Crystal, Symmetry, Functional, Mean Bader basin volume (Ir) [Å³], Mean Bader basin volume (Hf) [Å³], Mean Bader basin volume (Ga) [Å³]
Ir2HfGa, No. 139, r²SCAN, 19.6, 11.4, 11.7